First-principles data

[r²SCAN+rVV10] Fe2Pt5Ni in I4/mmm, #139, -3.6% equibiaxial strain in (001), other strain components zero: magnetic moment per atom = 1.18 μB/atom